1. P2 V1 (#12): r²SCAN V/N 13.6 Å^3/atom
2. Mg7H12F2 (C2/m): HSE theoretical minimum direct band gap 6.00 eV, D_calc 1.14 g/cm3